[r2SCAN on r2SCAN+rVV10 geometries] Ru(0001)-(2×2) with 0.25 ML of O in hcp sites, reacted SiH3Cl (split into ClHSi (on O and Ru) and 2 × H (on Ru)), surface coverage 0.99 nm⁻² (remark: other products may be lower): surface work function in the presence of the adsorbate = 5.24 eV
[r2SCAN on r2SCAN+rVV10 geometries] bare Mo(110), adsorbed product of the step Cu(acac)2 → Cu(acac)* + acac*, coverage 0.89 per nm² (remark: the product may have lower forms): surface work function in the presence of the adsorbate = 3.22 eV
[r2SCAN on r2SCAN+rVV10 geometries] Ir(111), with a quarter layer of O in fcc hollows (2×2), intact adsorbed benzene, coverage 0.98 per nm² (remark: a bond of the surface opens): surface work function in the presence of the adsorbate = 4.72 eV
[r2SCAN on r2SCAN+rVV10 geometries] clean NiSi(010) surface (indexed in Pnma with b as the shortest axis), intact adsorbed WF6, surface coverage 0.89 nm⁻² (remark: the thin slab distorts; the surface is metastable, as it has a lower form; partly dissociated, with a bond stretched by over 18%; at best metastable, as a reacted form is lower): surface work function in the presence of the adsorbate = 5.22 eV